[PBEsol on rescaled r2SCAN geometries] Ru (ruthenium) in P6₃/mmc, freestanding NW (wire axis ∥ [101̄0], D = 0.86 nm), 20 atoms per repeat, 300 K, current along the wire (remark: not checked against measurements; functionals differ widely on its moments): ballistic quantum conductance at ΔEF = -0.2 eV = 5.84 G₀, ballistic quantum conductance at ΔEF = -0.1 eV = 6.18 G₀, ballistic quantum conductance at ΔEF = +0.1 eV = 6.84 G₀, ballistic quantum conductance at ΔEF = +0.2 eV = 6.34 G₀